DFT results

Formula & Symmetry & Case & Method & Magnetic moment per atom [Bohr magnetons per atom] \\
\hline
Mo$_{2}$Ta$_{2}$S$_{3}$Te$_{5}$ & P3m1 & on the lattice of Mo2V2S3Te5 & vdW-DF2 & 0.07 \\